Q: What does r2SCAN+rVV10 give for C$_7$H$_8$BrNO$_2$S (P2$_1$/c, No. 14)?
A: The principal component of the electric field gradient at the nitrogen site is -9.66 ×10²¹ V/m², the N quadrupolar asymmetry parameter η$_Q$ is 0.32, the size of the N NMR quadrupolar coupling C$_Q$ is 4.78 MHz, the frequency of the uppermost N NQR line is 3.97 MHz, the principal component of the electric field gradient at the sulfur site is 4.11 ×10²¹ V/m² and the S quadrupolar asymmetry parameter η$_Q$ is 0.45.

Task: estimate the r2SCAN+rVV10 result for Sr$_4$SCl$_6$ (P4$_2$/nmc, No. 137).
Answer: m$_h$* (ab plane) 29 m₀

Task: estimate the r2SCAN+rVV10 result for PbYSbI$_2$ (P3m1, No. 156).
Answer: E$_{hull}$ 72 meV per atom, energy of cohesion 3.63 eV per atom, density ρ 6.09 g/cm³ and spin-orbit-corrected formation energy per atom -0.949 eV per atom

Task: estimate the r2SCAN+U result for Sr3CuFe2O9 (P-3m1).
Answer: imaginary part of the dielectric constant due to interband transitions at 0.5 eV 13, imaginary part of the dielectric constant due to interband transitions at 0.75 eV 7.5, imaginary part of the dielectric constant due to interband transitions at 1 eV 6.6, imaginary part of the dielectric constant due to interband transitions at 1.25 eV 6.9, imaginary part of the dielectric constant due to interband transitions at 1.5 eV 5.1 and imaginary part of the dielectric constant due to interband transitions at 2 eV 3.8

Task: estimate the r2SCAN+rVV10 result for C$_6$H$_{14}$ClNO$_3$Zn (P$\bar{1}$, No. 2).
Answer: m*$_{DOS}$ (electrons) 3.2 m₀, effective DOS N$_c$ (T = 300 K) 1.5e+20 cm^-3, energy of the next conduction band above the lowest one 0.29 eV, hole effective mass 4.1 m₀, m*$_{DOS}$,h 7.7 m₀ and 300 K effective density of valence-band states N$_V$ 5.3e+20 cm^-3

Task: estimate the r2SCAN result for the 119Sn Mössbauer spectrum of Heusler Rh$_2$MnSn.
Answer: tin isomer shift referenced to SnO$_2$ or CaSnO$_3$ 1.25 mm/s and tin quadrupole splitting Δ 0.00 mm/s

Q: What does r2SCAN+rVV10 give for SrCaSb$_4$ (Pm, No. 6)?
A: The mean atomic volume is 30.3 Å³/atom.

Task: estimate the r2SCAN result for FeAsSe (Pmn2$_1$, No. 31).
Answer: formation energy -0.23 eV per atom

Task: estimate the r2SCAN result for Y6CuAl2 (P42/mnm).
Answer: imaginary part of the dielectric constant due to interband transitions at 0.5 eV 77, imaginary part of the dielectric constant due to interband transitions at 0.75 eV 50, imaginary part of the dielectric constant due to interband transitions at 1 eV 37, imaginary part of the dielectric constant due to interband transitions at 1.25 eV 26, imaginary part of the dielectric constant due to interband transitions at 1.5 eV 20 and imaginary part of the dielectric constant due to interband transitions at 2 eV 17

Q: What does r2SCAN+U+rVV10 give for Cl7KTi2 (P21/m)?
A: The principal component of the electric field gradient at the potassium site is -0.29 ×10²¹ V/m², the K quadrupolar asymmetry parameter η$_Q$ is 0.71, the size of the K NMR quadrupolar coupling C$_Q$ is 0.419 MHz, the frequency of the uppermost K NQR line is 0.227 MHz, the principal component of the electric field gradient at the titanium site is 5.93 ×10²¹ V/m² and the Ti quadrupolar asymmetry parameter η$_Q$ is 0.05.

Task: estimate the r2SCAN result for Sc$_2$Zn$_2$Ga (C2/m, No. 12).
Answer: average net Bader charge per Sc atom 1.50 e, average net Bader charge per Zn atom -1.02 e and average net Bader charge per Ga atom -0.96 e

Q: What does r2SCAN+U give for VWO$_4$ (Pna2$_1$, No. 33)?
A: The shear modulus is 114 GPa, the Young's modulus is 294 GPa, the lateral contraction ratio ν is 0.29, the density ρ is 7.77 g/cm³, the bulk modulus −V(∂P/∂V) is 233 GPa and the universal elastic anisotropy index is 0.72.

Q: What does r2SCAN give for LaMg$_2$AuGe (I4mm, No. 107)?
A: The worst-axis resistivity scaling figure of merit ρ$_0$ × λ is 93.0 ×10⁻¹⁶ Ω m².

Task: estimate the r2SCAN result for inverse perovskite LiSrH$_3$.
Answer: average Bader volume per Li atom 3.1 Å^3, average Bader volume per Sr atom 18.3 Å^3 and average Bader volume per H atom 11.1 Å^3

Task: estimate the r2SCAN+rVV10 result for Ra$_3$PI$_2$ (C2/m, No. 12).
Answer: mean atomic volume 43.7 Å³/atom

Q: What does r2SCAN+U give for NpF4 (C2/c)?
A: The mean atomic volume is 15.3 Å³/atom.